DFT results

## rocksalt magnesia, titanium–boron complex (Ti(Mg)–B(Mg)), charge +1, spin 1, about C1 symmetry, nucleus: Ti with 6 O at 2.08 to 2.25 Å, part of the defect and with the most spin
PBEsol on HSE06 geometries results
remark: transition-metal guests' couplings missed their lab check; the orbital term is left out, and may be large
axial ⁴⁷Ti hyperfine coupling b (A∥ = a + 2b): -6.74 MHz